| Formula | Symmetry | System | Theory | Remark | Result |
|---|---|---|---|---|---|
| Hf5ZrC4N2 | P3m1 | neutral carbon on the nitrogen site (site 1 of 2), 48-atom cell | optB88-vdW | - | density of states within about 0.4 eV of the Fermi level 0.174 states/eV per atom |
| V5Cr | P63/mmc | (10-10) surface, 12.8 Å film | DFT-PBEsol | - | work function 4.34 eV |
| TaIr2 | I41/amd | - | PET-OMat-S (machine-learned potential) | - | elastic constant C44 127.1 GPa; Poisson's ratio (Hill average) 0.298; longitudinal speed of sound in a polycrystal 4.832 km/s; transverse speed of sound in a polycrystal 2.591 km/s; elastic Debye temperature 345.4 K |
| Ta2Mo3 | I4/mmm | vanadium on the molybdenum site (14-fold site), 1 in 15 | AM05 | - | density of states within about 0.4 eV of the Fermi level 0.637 states/eV per atom |
| ScHfN2 | R-3m | neutral missing hafnium atom, 28-atom cell | r2SCAN+rVV10 | - | density of states within about 0.4 eV of the Fermi level 0.153 states/eV per atom |
| TiPdZn2 | F-43m | neutral palladium on the zinc site (next to 4 Pd and 4 Zn), 32-atom cell, from the pure elements | DFT-HSE06 | doubtful: it includes the strain energy of another functional's geometry | defect formation energy -0.02 eV |
| Ga4PBi3 | P-43m | - | rSCAN | - | energy of formation -0.07 eV per atom |
| LaRhGeO | P4/nmm | - | MS0 | doubtful: it includes the strain energy of another functional's geometry | energy of formation -2.07 eV per atom |